Computed values

## Fe4Co3Pt (Cmmm)
PBEsol results
density of states N(E) averaged over approximately E_F ± 0.2 eV: 1.022 states/eV per atom
spin polarization near the Fermi level: -70.14 %
largest single-site spin moment (m_max): 2.816 μ_B

## ReSSe, 2D form
LDA results
density of states N(E) averaged over approximately E_F ± 0.2 eV: 0.259 states/eV per atom